Calculated properties

Ba3Zn8Ga3 [C2/m] by r²SCAN => elastic constant (C46) 7.8 GPa
monoclinic BaIn2As2 [P2/m] by r²SCAN+rVV10 => elastic constant (C46) 4.4 GPa